First-principles data

HfZr₄Se₁₀ in #164
functional: PBEsol
remark: doubtful: it includes the strain energy of another functional's geometry
heat of formation: -1.34 eV atom⁻¹

TiZn5Sb in P4/mmm
functional: HSE06
cell volume per atom: 17.7 Å³ per atom

Li₂AlH₅ in #123
functional: PBEsol
heat of formation: -0.12 eV atom⁻¹

Co₂RhNi₃Mg₆ in #71, (001) biaxial strain, ε = -2%
functional: r²SCAN+SOC
mean density of states in a window of roughly ±0.4 eV centred on E_F: 0.616 states/eV per atom
E_strained − E_unstrained: 8.394 meV atom⁻¹
average in-plane stress (tensile positive): -5.137 GPa

VMnGa in #107
functional: RPA@r²SCAN
remark: doubtful: it includes the strain energy of another functional's geometry
heat of formation: -0.24 eV atom⁻¹

TiPt₂Al in #225
functional: HSE06
mean density of states in a window of roughly ±0.2 eV centred on E_F: 0.584 states/eV per atom
Fermi velocity averaged over the Fermi surface: 5.381 10⁵ m/s

MnPd8 in I4/mmm
functional: HSE06
heat of formation: -0.30 eV atom⁻¹

Sc4AsS3 in I4/mmm
functional: r²SCAN+rVV10
mean density of states in a window of roughly ±0.4 eV centred on E_F: 0.461 states/eV per atom